DFT results

Task: estimate the r2SCAN-L result for Ir4Pt2Al3Co3 (space group I4/mmm) (remark: doubtful: it includes the strain energy of another functional's geometry).
Answer: energy of mixing from Ir2PtAl3 and Ir2PtCo3 in the P4/mmm structure 13.42 meV/atom